Computed values

[DD-PBE0 on HSE06 geometries] sapphire (Al2O3), N_O-H_i associate, charge -1, spin 1/2, about C1 symmetry, nucleus: Al with 6 O at 1.88 to 1.97 Å and 1 H at 1.93 Å, 1.93 Å from the atom with the most spin (remark: this charge is never the stable one): ²⁷Al nuclear quadrupole coupling constant (NQCC) = 0.91 MHz, ∫(ρ↑ − ρ↓) dV over the atom's Voronoi cell = 0.004 electrons
[DFT-HSE06] w-AlN, Si_N, charge +1, spin 1, about Cs symmetry, nucleus: Al with 4 N at 1.86 to 2.27 Å and 1 Si at 2.41 Å, 2.41 Å from the atom with the most spin: ²⁷Al nuclear quadrupole coupling constant (NQCC) = 15.2 MHz, η = 0.08, ∫(ρ↑ − ρ↓) dV over the atom's Voronoi cell = 0.111 electrons, s-projected spin magnetization within the atom's PAW sphere = -0.001 electrons, p-orbital spin population in the atom's PAW sphere = 0.026 electrons, d-projected spin magnetization within the atom's PAW sphere = 0.021 electrons